Computed values

| compound | case | theory | remark | result |
|---|---|---|---|---|
| amorphous HfO$_2$ with a surface OH density of 6.7 nm⁻² | Cl atom (in AlCl2; bonded to Al; accepting 2 H bonds from O) of the adsorbed product of the step O-H* + AlCl3 → O-AlCl2* + HCl, coverage 0.84 per nm² | r2SCAN ΔSCF on r2SCAN+rVV10 geometries | not checked against measurements; one small patch, and a learned potential made the glass; the product may have lower forms | E$_B$(Cl 2p3/2) − E$_B$(Cl 2p3/2, Cl bonded to Al in AlCl$_3$ gas) -2.81 eV; Cl 2p3/2 CLS in the initial-state approximation, relative to Cl bonded to Al in isolated AlCl$_3$ molecules -1.62 eV; final-state contribution to the Cl 2p3/2 core-level shift relative to Cl bonded to Al in gas-phase AlCl$_3$ -1.19 eV |
| bare wurtzite ZnO(10$\bar{1}$0) surface | Cl atom (bonded to 2 Zn of the surface; Cl-surface Zn 2.20 to 2.52 Å) of the adsorbed product of the step TiCl3* → TiCl2* + Cl* (earlier: TiCl4 dissociates at its bond to Cl), coverage 0.75 per nm² | HSE06 ΔSCF on r2SCAN+rVV10 geometries | not checked against measurements; the product may have lower forms | E$_B$(Cl 2p3/2) − E$_B$(Cl 2p3/2, Cl bonded to Ti in TiCl$_4$ gas) -2.17 eV |
| pristine rhodium (111) substrate | Cl atom (bonded to W, and to Rh of the surface) of intact adsorbed WOCl4, coverage 1.01 per nm² | r2SCAN ΔSCF on r2SCAN+rVV10 geometries | not checked against measurements; partly dissociated, with a bond stretched by over 18%; at best metastable, as a reacted form is lower | Cl 2p3/2 binding energy shift relative to Cl bonded to W in gas-phase WOCl$_4$ (work function of the adsorbate-free surface added) -1.97 eV; Cl 2p3/2 BE shift, initial-state part (adsorbate-free surface WF added, reference: Cl bonded to W in gas-phase WOCl$_4$) 0.61 eV; electronic relaxation part of the work-function-corrected chlorine 2p3/2 XPS shift vs. Cl attached to W in WOCl$_4$ vapour (Φ of the adsorbate-free surface added) -2.58 eV |
| pristine TiN(100) | Cl atom (bonded to Hf, and to Ti of the surface; one of 2 alike) of intact adsorbed HfCp2Cl2, coverage 0.86 per nm² | r2SCAN ΔSCF on r2SCAN+rVV10 geometries | not checked against measurements | core-level Cl 2p3/2 binding-energy shift (relative to Cl bonded to Hf in gaseous HfCp2Cl2, after adding the adsorbate-free surface's work function) -1.98 eV; initial-state part of the Cl 2p3/2 shift (relative to Cl bonded to Hf in gaseous HfCp2Cl2, after adding the adsorbate-free surface's work function) 0.22 eV; final-state (screening) part of the Cl 2p3/2 shift (relative to Cl bonded to Hf in gaseous HfCp2Cl2, after adding the adsorbate-free surface's work function) -2.20 eV |
| pristine In$_{0.5}$Ga$_{0.5}$As(110) | Cl atom (bonded to As of the surface) of reacted Cl2 (split into Cl (on In) and Cl (on As)), coverage 0.69 per nm² | r2SCAN ΔSCF on r2SCAN+rVV10 geometries | not checked against measurements; the alloy is an ordered stand-in; other products may be lower | Cl 2p3/2 core-electron binding energy shift (ΔCEBE) relative to Cl bound to Cl in an isolated Cl$_2$ molecule -4.37 eV; ΔBE_initial(Cl 2p3/2) vs Cl bonded to Cl in gas-phase Cl$_2$ -1.36 eV; final-state term of the Cl 2p3/2 CLS (ref. Cl bound to Cl in gas-phase Cl$_2$) -3.01 eV |
| amorphous SiO$_2$ with a surface OH density of 4.1 nm⁻² | Cl atom (bonded to Mo; accepting 2 H bonds from O; one of 5 alike) of intact adsorbed MoCl5, coverage 0.69 per nm² | HSE06 ΔSCF on r2SCAN+rVV10 geometries | not checked against measurements; one small patch, and a learned potential made the glass; the surface is metastable, as it has a lower form | E$_B$(Cl 2p3/2) − E$_B$(Cl 2p3/2, Cl bonded to H in HCl gas) -2.45 eV |
| Al$_2$O$_3$(0001) (α phase, clean surface) | Cl atom (bonded to Al of the surface) of intact adsorbed SiH3Cl, coverage 0.73 per nm² | PBEsol ΔSCF on r2SCAN+rVV10 geometries | not checked against measurements; partly dissociated, with a bond stretched by over 18%; at best metastable, as a reacted form is lower; a bond of the surface opens | E$_B$(Cl 2p3/2) − E$_B$(Cl 2p3/2, Cl bonded to Si in SiH$_3$Cl gas) -1.82 eV |
| bare (10$\bar{1}$0) face of beta-Si$_3$N$_4$ | Cl atom (bonded to Si of the surface; one of 2 alike) of reacted AlCl3 (split into AlCl (on N) and 2 × Cl (on Si)), coverage 0.76 per nm² | r2SCAN ΔSCF on r2SCAN+rVV10 geometries | not checked against measurements; other products may be lower | E$_B$(Cl 2p3/2) − E$_B$(Cl 2p3/2, Cl bonded to Al in AlCl$_3$ gas) -0.96 eV; Cl 2p3/2 CLS in the initial-state approximation, relative to Cl bonded to Al in isolated AlCl$_3$ molecules 0.28 eV; final-state contribution to the Cl 2p3/2 core-level shift relative to Cl bonded to Al in gas-phase AlCl$_3$ -1.24 eV |
| bare Si0.5Ge0.5(100), with buckled dimers (p(2×2)) | Cl atom (bonded to Si of the surface) of reacted SiH2Cl2 (split into ClH2Si (on Ge) and Cl (on Si)), coverage 0.82 per nm² | r2SCAN ΔSCF on r2SCAN+rVV10 geometries | not checked against measurements; one random arrangement of the alloy; other products may be lower | E$_B$(Cl 2p3/2) − E$_B$(Cl 2p3/2, Cl bonded to Si in SiH$_2$Cl$_2$ gas) -2.52 eV; Cl 2p3/2 CLS in the initial-state approximation, relative to Cl bonded to Si in isolated SiH$_2$Cl$_2$ molecules -0.17 eV; final-state contribution to the Cl 2p3/2 core-level shift relative to Cl bonded to Si in gas-phase SiH$_2$Cl$_2$ -2.35 eV |
| pristine tantalum (110) substrate | Cl atom (in Cl3Hf; bonded to Hf) of the adsorbed product of the step HfCl4 → HfCl3* + Cl*, coverage 0.81 per nm² | RPBE ΔSCF on r2SCAN+rVV10 geometries | not checked against measurements; the product may have lower forms; a charge-transfer final state, so the main line may lie higher | Cl 2p3/2 binding energy shift relative to Cl bonded to Hf in gas-phase HfCl$_4$ (work function of the adsorbate-free surface added) -2.46 eV |
| pristine AlN(10$\bar{1}$0) | Cl atom (in Cl3Ti; bonded to Ti, and to Al of the surface; Cl-Ti 2.49 Å, Cl-surface Al 2.27 Å) of the adsorbed product of the step TiCl4 → TiCl3* + Cl*, coverage 1.08 per nm² | PBEsol ΔSCF on r2SCAN+rVV10 geometries | not checked against measurements; the product may have lower forms | E$_B$(Cl 2p3/2) − E$_B$(Cl 2p3/2, Cl bonded to Ti in TiCl$_4$ gas) -1.12 eV |
| bare m-ZrO$_2$($\bar{1}$11) surface | Cl atom (in Cl3Ti; bonded to Ti, and to 2 Zr of the surface) of the adsorbed product of the step TiCl3* → TiCl2* + Cl* (earlier: TiCl4 dissociates at its bond to Cl), coverage 0.75 per nm² | HSE06 ΔSCF on r2SCAN+rVV10 geometries | not checked against measurements; the product may have lower forms | E$_B$(Cl 2p3/2) − E$_B$(Cl 2p3/2, Cl bonded to Ti in TiCl$_4$ gas) -2.49 eV |
| bare β-Ga2O3(010) | Cl atom (in Cl2HSi; bonded to Si) of reacted SiHCl3 (split into Cl2HSi (on Ga and O) and Cl (on Ga)), coverage 0.73 per nm² | r2SCAN ΔSCF on r2SCAN+rVV10 geometries | not checked against measurements; the surface is metastable, as it has a lower form; other products may be lower | E$_B$(Cl 2p3/2) − E$_B$(Cl 2p3/2, Cl bonded to Si in SiHCl$_3$ gas) -0.19 eV; Cl 2p3/2 CLS in the initial-state approximation, relative to Cl bonded to Si in isolated SiHCl$_3$ molecules 0.97 eV; final-state contribution to the Cl 2p3/2 core-level shift relative to Cl bonded to Si in gas-phase SiHCl$_3$ -1.16 eV |
| pristine tungsten (110) substrate | Cl atom (bonded to 3 W of the surface; one of 2 alike) of the adsorbed product of the step WCl4* → WCl3* + Cl* (earlier: WCl5 dissociates at its bond to Cl), coverage 0.88 per nm² | r2SCAN ΔSCF on r2SCAN+rVV10 geometries | not checked against measurements; the product may have lower forms | Cl 2p3/2 binding energy shift relative to Cl bonded to H in gas-phase HCl (work function of the adsorbate-free surface added) -2.89 eV; Cl 2p3/2 BE shift, initial-state part (adsorbate-free surface WF added, reference: Cl bonded to H in gas-phase HCl) 1.50 eV; electronic relaxation part of the work-function-corrected chlorine 2p3/2 XPS shift vs. Cl attached to H in HCl vapour (Φ of the adsorbate-free surface added) -4.39 eV |
| bare RuAl(110) | Cl atom (bonded to Ta, and to Ru of the surface; one of 4 alike) of intact adsorbed TaCl5, coverage 1.00 per nm² | RPBE ΔSCF on r2SCAN+rVV10 geometries | not checked against measurements; at best metastable, as a reacted form is lower | ΔE$_B$(Cl 2p3/2) + Φ(adsorbate-free surface), relative to the average over 5 Cl bonded to Ta in gaseous TaCl$_5$ -2.46 eV |
| gaseous chlorodimethylaluminium (AlMe2Cl) | Cl atom (bonded to Al), isolated molecule | all-electron r2SCAN ΔSCF on r2SCAN+rVV10 geometries | its lab check passed, but lacked some of these elements | E$_B$(Cl 2p3/2) − E$_B$(Cl 2p3/2, Cl bonded to H in HCl gas) -2.02 eV |
| Ru(0001), with a quarter layer of O in hcp hollows (2×2) | Cl atom (bonded to Si; one of 2 alike) of intact adsorbed SiMeCl3, coverage 0.99 per nm² | PBEsol ΔSCF on r2SCAN+rVV10 geometries | not checked against measurements; at best metastable, as a reacted form is lower; the hole is probably overscreened in this small cell; a charge-transfer final state, so the main line may lie higher | core-level Cl 2p3/2 binding-energy shift (relative to Cl bonded to Si in gaseous SiMeCl3, after adding the adsorbate-free surface's work function) -0.65 eV |
| pristine gold (111) substrate | Cl atom (bonded to 3 Au of the surface) of the adsorbed product of the step SiH2Cl2 → SiH2Cl* + Cl*, coverage 0.86 per nm² | RPBE ΔSCF on r2SCAN+rVV10 geometries | not checked against measurements; the real surface's full reconstruction is left out; the product may have lower forms | Cl 2p3/2 binding energy shift relative to Cl bonded to Si in gas-phase SiH$_2$Cl$_2$ (work function of the adsorbate-free surface added) -3.90 eV |
| pristine iridium (111) substrate | Cl atom (in Cl4Mo; bonded to Mo, and to Ir of the surface; one of 3 alike) of the adsorbed product of the step MoCl5 → MoCl4* + Cl*, coverage 0.98 per nm² | PBEsol ΔSCF on r2SCAN+rVV10 geometries | not checked against measurements; the product may have lower forms | Cl 2p3/2 binding energy shift relative to Cl bonded to H in gas-phase HCl (work function of the adsorbate-free surface added) -3.28 eV |
| zinc-blende ZnS(110) with one H$_2$S per top-layer Zn, one third dissociated to SH + H | Cl atom (in Cl4Hf; bonded to Hf; Cl-Hf 2.37 Å) of reacted HfCl4 (turned into Cl4H2HfS (with H2S from the slab, on S and Zn)), coverage 0.82 per nm² | HSE06 ΔSCF on r2SCAN+rVV10 geometries | not checked against measurements; the surface is metastable, as it has a lower form; other products may be lower | E$_B$(Cl 2p3/2) − E$_B$(Cl 2p3/2, Cl bonded to Hf in HfCl$_4$ gas) -2.28 eV |
| Si-terminated bare CoSi$_2$(111) surface (outermost trilayer Si-Co-Si) | Cl atom (bonded to Mo) of intact adsorbed MoOCl4, coverage 0.91 per nm² | r2SCAN ΔSCF on r2SCAN+rVV10 geometries | not checked against measurements; partly dissociated, with a bond stretched by over 18%; at best metastable, as a reacted form is lower; a charge-transfer final state, so the main line may lie higher | Cl 2p3/2 binding energy shift relative to Cl bonded to Mo in gas-phase MoOCl$_4$ (work function of the adsorbate-free surface added) -2.95 eV; electronic relaxation part of the work-function-corrected chlorine 2p3/2 XPS shift vs. Cl attached to Mo in MoOCl$_4$ vapour (Φ of the adsorbate-free surface added) -2.06 eV |
| hydroxylated MgO(111), with 13.1 bridging OH per nm² | Cl atom (in Cl3Ti; bonded to Ti; accepting an H bond from O; Cl-Ti 2.46 Å) of the adsorbed product of the step O-H* + TiCl4 → O-TiCl3* + HCl, coverage 1.09 per nm² | HSE06 ΔSCF on r2SCAN+rVV10 geometries | not checked against measurements; the product may have lower forms | E$_B$(Cl 2p3/2) − E$_B$(Cl 2p3/2, Cl bonded to Ti in TiCl$_4$ gas) -5.54 eV |
| pristine aluminum (111) substrate | Cl atom (in Cl5Si2; bonded to Si; one of 4 alike) of reacted Si2Cl6 (split into Cl5Si2 (on Al) and Cl (on Al)), coverage 0.91 per nm² | RPBE ΔSCF on r2SCAN+rVV10 geometries | not checked against measurements; other products may be lower; a charge-transfer final state, so the main line may lie higher | Cl 2p3/2 binding energy shift relative to Cl bonded to Si in gas-phase Si$_2$Cl$_6$ (work function of the adsorbate-free surface added) -2.50 eV |
| OH-terminated anatase TiO$_2$(001) (4.7 terminal OH nm⁻²) | Cl atom (in Cl3Zr; bonded to Zr; accepting an H bond from O; one of 3 alike) of the adsorbed product of the step O-H* + ZrCl4 → O-ZrCl3* + HCl, coverage 0.78 per nm² | HSE06 ΔSCF on r2SCAN+rVV10 geometries | not checked against measurements; the real surface's full reconstruction is left out; the product may have lower forms | E$_B$(Cl 2p3/2) − E$_B$(Cl 2p3/2, Cl bonded to Zr in ZrCl$_4$ gas) -1.85 eV |
| pristine GaN(10$\bar{1}$0) | Cl atom (bonded to Si, and to Ga of the surface; Cl-Si 2.13 Å, Cl-surface Ga 2.53 Å; one of 2 alike) of intact adsorbed Si2Cl6, coverage 1.01 per nm² | PBEsol ΔSCF on r2SCAN+rVV10 geometries | not checked against measurements; partly dissociated, with a bond stretched by over 18%; at best metastable, as a reacted form is lower | E$_B$(Cl 2p3/2) − E$_B$(Cl 2p3/2, Cl bonded to Si in Si$_2$Cl$_6$ gas) -1.12 eV |